Computed values

Task: estimate the PBEsol result for a neutral Cd-on-Te antisite (site 2 of 4) in Cd2STe (R3m) (48-atom cell) (remark: doubtful: the moment doesn't fit the electron count, so bands are partly filled on this k-mesh).
Answer: theoretical gap between filled and empty levels 0.000 eV

Q: What does PET-OMat-S (machine-learned potential) give for Sr2CeO4 (Pbam)?
A: The volume is 16.7 Å³ per atom.

Task: estimate the HSE12s result for ScHCl (R-3m).
Answer: density of states within about 0.4 eV of the Fermi level 0.186 states/eV per atom

Task: estimate the r2SCAN result for In substituting for Ge in Hf2Ge (I4/mcm) (1 in 8).
Answer: lattice constant a 6.651 Å, lattice constant c 5.310 Å, mean distance from the doped site to its 10 nearest neighbours 2.857 Å and change in volume per atom 2.000 %

Q: What does PBEsol give for GaAl3Zn2Se4S4 (P222)?
A: The hole mass (harmonic mean over directions) is 0.797 m_e, the shear modulus (Hill average) is 29.65 GPa, the Young's modulus (Hill average) is 74.85 GPa, the highest zone-centre vibration of the computed cell is 469.0 cm⁻¹, the energy of mixing from ZnGa2Se2S2 and ZnAl2Se2S2 in the P-42m structure is -8.993 meV/atom and the Poisson's ratio (Hill average) is 0.262.

Task: estimate the r2SCAN result for PdYMg2 (Cmcm).
Answer: volume 22.0 Å³ per atom

Task: estimate the HSEsol result for TmSb (thulium antimonide) (Fm-3m).
Answer: theoretical band gap 0.00 eV

Task: estimate the HSE06 result for the (10-10) face of LaLi3As2 (P-3m1) (14.9 Å thin film).
Answer: surface energy 1.14 J/m²